First-principles data

Calculations on W2MoAl8 [C2/m, no. 12] with DFT (LDA) (remark: doubtful: the average over energy may be far from the value at the Fermi level itself, and can even change the other way) yield a N(E) within ~0.4 eV of E_F of 0.226 states/eV per atom.
Calculations on Ag_Pd in Mg5PdZn2 [Fmmm, no. 69] (site fraction 1/8) with DFT-r2SCAN yield a N(E) within ~0.4 eV of E_F of 0.301 states/eV per atom.